Crystal & Symmetry & System & Theory & Remark & Result \\
\hline
gas-phase dissociative ionization e⁻ + AsH(iPr) → As(iPr) + H⁺ + 2 e⁻ & - & - & r2SCAN-D4//ωB97X-D3(BJ) & not checked against measurements & reaction threshold energy from thermochemistry at 0 K 16.51 eV \\
Ta(110) (clean surface) & - & surface Ta atom (bonded to 10 Ta, and to O of the adsorbate; 0.1 Å above the adsorbate-free surface's top heavy atom; one of 2 alike) beside intact adsorbed MeOH, coverage 0.81 per nm² & r2SCAN on r2SCAN+rVV10 geometries & at best metastable, as a reacted form is lower & Bader charge on Ta in the ground state 0.06 e; QTAIM charge of Ta in the presence of the core hole, including the hole's charge -0.64 e \\
hexagonal Ru & P6$_3$/mmc, No. 194 & substitutional Re on the Ru site at a prismatic ⟨a⟩ edge dislocation, Burgers vector 1/3⟨11-20⟩, line along [0001], glide plane (1-100), one defect per 8.5 Å of line & DFT (PBEsol) & the same calculation in r2SCAN missed its lab check in other metals & E$_b$ to the dislocation, positive if attractive 0.19 eV \\
Ir(111) (clean surface) & - & Si atom (bonded to 2 N and 2 C) of intact adsorbed SiMe2(NMe2)2, coverage 0.98 per nm² & r2SCAN ΔSCF on r2SCAN+rVV10 geometries & its lab check passed, but had no case like this; the hole is probably overscreened in this small cell & Si 2p3/2 core-level binding energy relative to E$_F$ (calibrated against one experimental peak) 101.79 eV \\
tetragonal TiAl$_3$ & I4/mmm, No. 139 & (213) slab, outer planes as cut: Al/Al/Ti/Al at depths of 0.0/0.4/0.7/1.1 Å, axes: 3.8 × 3.8 × 8.6 Å & RPBE//rev-vdW-DF2 & not checked against measurements & E$_{vac}$ − E$_F$ 3.91 eV \\
3C-SiC & - & sulfur-for-carbon substitution, charge +2, no free-carrier scattering & HSE06 (partly with r2SCAN force constants) + T-matrix and Boltzmann transport & the same calculation in r2SCAN missed its lab check on dopants that give free carriers; the defect's scattering is probably a little low; may not be converged in the phonon mesh & defect density required to reduce the lattice thermal conductivity by 10% at 300 K 9e+18 cm^-3; defect density required to reduce the lattice thermal conductivity by 50% at 300 K 2.2e+20 cm^-3 \\
amorphous 2:1:1 indium-gallium-zinc oxide & - & Zn atom (neighbours O at 1.86, 1.87 and 1.89 Å; nearest metal Zn at 3.18 Å; 2.5 Å from the defect) at interstitial H (charge +1; as a hydroxyl; nearest metals Zn at 2.5 Å, In at 2.6 Å, In at 2.7 Å, In at 2.9 Å and In at 3.2 Å) & r2SCAN ΔSCF & not checked against measurements; a learned potential made the glass; without the cell's charged background, about 0.2 eV higher per unit of positive charge & Zn 2p chemical shift in binding energy, referenced to the average of all Zn sites in the defect-free film 0.09 eV \\
cubic AlNi & Pm-3m, No. 221 & aluminum vacancy diffusion, self-diffusion & RPBE on r2SCAN geometries & not checked against measurements; an upper bound; activation energies built on it missed their lab check & migration energy for three-dimensional diffusion 1.69 eV \\